Simulation summary

Substitutional Cu ($\mathrm{Cu_{Si}}$) in diamond cubic elemental silicon (Fd-3m) (net spin 0 μB at charge -1 and 1 μB at charge -2) was studied in HISS (remark: the spin is unsure; this method missed its lab check), where its charge-state transition level (2−/−) referenced to the VBM equals 1.10 eV and its charge-state transition level (2−/−) under the CBM equals 0.32 eV. As measured, Si (Fd-3m) has a defect level below the conduction band of 0.16 eV (for Cu, double acceptor, substitutional).
W replacing C ($\mathrm{W_{C}}$) in β-carborundum was studied in DFT-HSE06 (remark: spin-orbit coupling matters here, and is left out; less sure for a partly filled d or f shell), where its charge-state transition level (+/2+) referenced to the VBM equals 1.35 eV, its charge-state transition level (+/2+) under the CBM equals 0.88 eV, its charge-state transition level (0/+) referenced to the VBM equals 1.86 eV and its charge-state transition level (0/+) under the CBM equals 0.36 eV. Measurements on SiC (4H, P63mc) find a defect level below the conduction band of 1.45 eV (for W, deep donor (+/0), approximate optical photoionization threshold, photo-induced absorption threshold).